Simulation summary

[rev-vdW-DF2] amorphous SiO2 surface model (OH coverage = 4.1 nm⁻²), band of the O-H stretch of OH bonded to Hf and Si (one mode per cell) at the reacting site before the step O-H* + O-Hf(OMe)3* → (O)2Hf(OMe)2* + MeOH (earlier: Hf(OMe)4 monomer binds at O-H and loses OMe as MeOH), cell area 1.5 nm² (remark: one small patch, and a learned potential made the glass): bond length averaged over the stretching bonds = 0.975 Å